First-principles data

GGA-PBE predicts that ScLuO3 (R32) has a volume of 13 Å³ per atom.

GGA-PBEsol gives Zn2SnHfO6 (R3) (remark: doubtful) a hole mass (harmonic mean over directions) of 3.944 m_e.

PET-MAD-S 1.6 (machine-learned potential) predicts that ReO3-type WO3 (-1.5% strain applied along the [111] axis) has an energy relative to the unstrained cell of 1.724 meV/atom and a uniaxial stress, positive in tension of -2.650 GPa.

GGA-PBEsol gives a two-dimensional structure of NbSeSI2 a mean distance to the nearest neighbour of 2.533 Å, a height between the outermost atoms of 4.352 Å, a lattice constant a of 7.054 Å, a lattice constant b of 11.77 Å and a mean distance from the I site to its 2 nearest neighbours of 2.937 Å.

GFN1-xTB (tight binding) predicts that ordered W0.5Mo0.5S1.75Se0.25 (P3m1) (remark: doubtful: it relaxed to a cell whose proportions differ from the given one's by over 8%; without LO-TO splitting) has a top optical phonon of 444 cm⁻¹.

PBE+D3(BJ) gives Cu2In5 (I4/mmm) (remark: doubtful: it includes the strain energy of another functional's geometry) an energy of formation of 0.1 eV per atom.

GGA-PBEsol predicts that B2 NbRu has a lattice constant a of 3.137 Å, a density of 10.43 g/cm³ and a mean distance to the nearest neighbour of 2.717 Å. Experiment gives it a = 3.185 Å (β austenite, B2, high-temperature phase).

SevenNet-0 (machine-learned potential) predicts that a two-dimensional structure of GeS (uniaxial Δa/a0 = +1.5% at fixed transverse dimensions, with a the shortest lattice vector) has an energy relative to the unstrained cell of 0.819 meV/atom and a uniaxial stress, positive in tension of 0.426 N/m.